Calculated properties

We ran DFT-PBEsol on Mg₂ZnO₃ in P-3m1 (+0.5% biaxial strain parallel to (11-20)) and found that its out-of-plane strain normal to (11-20) is -0.288 %.